DFT results

Compound; Space group; System; experiment; Method; Remark; Result
boron suboxide (B₆O); R-3m, No. 166; -; -; r2SCAN+rVV10; -; E_f -0.76 eV/atom
Sc-Nb-Fe compound ScNb₃Fe₈; P3m1, No. 156; -; -; r2SCAN meta-GGA; -; theoretical energy gap 0.00 eV
In2Al3N5; P21; -; -; r2SCAN meta-GGA; -; net magnetic moment μ 0.00 μ_B/atom
scandium tungsten oxide ScWO₃; R-3, No. 148; -; -; r2SCAN+U; -; atomic volume 11.9 Å³ per atom
nickel chromium zirconium oxide NiCr₂ZrO₆; P-1, No. 2; -; -; r2SCAN+U+rVV10; -; "site magnetic moment (max.) 2.39 μ_B; net magnetization 0.00 T; energy of the lowest non-ferromagnetic order relative to the ferromagnetic state -18 meV per magnetic atom"
tantalum manganese carbide Ta₂MnC; P6₃/mmc, No. 194; -; -; r2SCAN meta-GGA; the magnetic order is undecided; net magnetic moment μ 0.90 μ_B/atom
manganese ruthenium silicide MnRu₃Si₄; P1, No. 1; -; -; r2SCAN meta-GGA; -; "calculated density 7.54 g/cm3; formation energy with respect to competing phases 0 meV per atom; atomization energy per atom 5.69 eV/atom; total density of states (TDOS) at E_F 0.25 per eV per atom"
bismuth niobium oxide BiNbO₃; Pmma, No. 51; -; -; r2SCAN+rVV10; -; E_f -2.17 eV/atom
Ni-Pd-Cu compound NiPd₂Cu; Fm-3m, No. 225; -; -; r2SCAN meta-GGA; -; "calculated density 10.62 g/cm3; formation energy with respect to competing phases 45 meV per atom; atomization energy per atom 4.21 eV/atom; total density of states (TDOS) at E_F 0.91 per eV per atom"
Mo2Fe3Si; P63/mmc; double counting: fixed, bands: r2scan, kelvin: 600; -; r2SCAN+DMFT at 600 K with a fixed double counting; -; magnetic-ion share of the DMFT DOS at the gap edge where that share is smaller (0 if gapless or if a wide band sets the gap) 0.00 %
magnesium zinc beryllium oxide MgZnBeO₃; Pbca, No. 61; -; -; r2SCAN meta-GGA; -; "calculated density 4.12 g/cm3; formation energy with respect to competing phases 73 meV per atom; atomization energy per atom 5.04 eV/atom"
Fe5Co3Al20; Amm2; (001) surface; -; r2SCAN meta-GGA; -; γ_surf 1.65 J m-2
Ba3SrO3; P4/nmm; -; -; r2SCAN meta-GGA; -; atomic volume 27.7 Å³ per atom
spinel Sc₂Se₄Zn; -; -; -; r2SCAN+rVV10; -; net magnetic moment μ 0.00 μ_B/atom
iron scandium ruthenium oxide FeScRuO₅; C2/m, No. 12; -; -; r2SCAN+U; -; "site magnetic moment (max.) 3.73 μ_B; net magnetization 0.00 T; energy of the lowest non-ferromagnetic order relative to the ferromagnetic state -145 meV per magnetic atom"
Sc2VN3; P-3m1; double counting: fixed, bands: pbesol, kelvin: 600; -; PBEsol+DMFT at 600 K with a fixed double counting, paramagnetic; -; "DMFT spectral gap in the paramagnetic state 0.0 eV; DMFT mass enhancement 1.75; DMFT Sommerfeld coefficient C_el/T per formula unit 7.0 mJ/(mol K²); largest long-time local moment (z component, paramagnetic DMFT) 0.66 μ_B; max. local √⟨m_z²⟩ (DMFT) 1.87 μ_B"
LiInPo2; I-42d; -; -; r2SCAN+rVV10; -; "G 9 GPa; elastic modulus (E) 24 GPa"
BCu₅O₃Se; P1, No. 1; -; -; r2SCAN+rVV10; -; theoretical energy gap 0.53 eV
CsBiTe2; R-3m; -; -; r2SCAN+rVV10; -; net magnetic moment μ 0.00 μ_B/atom
manganese orthosilicate (Mn₂SiO₄); Fddd, No. 70; -; -; HSE06 hybrid DFT; -; theoretical E_g^dir 3.71 eV
Li2GeIrO6; R3; -; -; HSE06 hybrid DFT; -; theoretical energy gap 1.82 eV
MgGe(OH)6; P-1; -; -; HSE06+D3; -; theoretical energy gap 6.81 eV
bismuth selenide (Bi₂Se₃); C2/m, No. 12; -; Bi2Se3 (rhombohedral, R-3m): Young's modulus 58.6 GPa (298 K, 360 nm polycrystalline (001)-oriented film on sapphire, nanoindentation); r2SCAN+D4; -; "G 16 GPa; elastic modulus (E) 41 GPa"
AlB; C2; -; -; r2SCAN meta-GGA; -; net magnetic moment μ 0.00 μ_B/atom
bismuth iridium telluride Bi₂IrTe₅; P-1, No. 2; -; -; r2SCAN+rVV10; -; atomic volume 32.6 Å³ per atom
lithium copper oxide Li₂Cu₂O₃; C2, No. 5; -; -; r2SCAN meta-GGA; -; "site magnetic moment (max.) 0.60 μ_B; net magnetization 0.00 T; energy of the lowest non-ferromagnetic order relative to the ferromagnetic state -37 meV per magnetic atom"
cobalt aluminum silicide CoAl₂Si; I4/mmm, No. 139; -; -; r2SCAN meta-GGA; the magnetic order is undecided; net magnetic moment μ 0.00 μ_B/atom
niobium cobalt antimonide Nb₆Co₉Sb₈; F-43m, No. 216; -; -; r2SCAN meta-GGA; -; "site magnetic moment (max.) 2.33 μ_B; net magnetization 0.00 T; energy of the lowest non-ferromagnetic order relative to the ferromagnetic state -121 meV per magnetic atom"
Be2B6O11; P-1; -; -; r2SCAN meta-GGA; -; theoretical E_g^dir 7.74 eV
AcAgOSe; P4/nmm, No. 129; -; -; HSE06 hybrid DFT; -; theoretical E_g^dir 1.95 eV
Co-In compound Co₃In; P4/nmm, No. 129; -; -; r2SCAN meta-GGA; the magnetic order is undecided; net magnetic moment μ 1.29 μ_B/atom
lead titanium oxide Pb₉TiO₁₁; P4, No. 75; -; -; r2SCAN+rVV10; -; E_f -1.52 eV/atom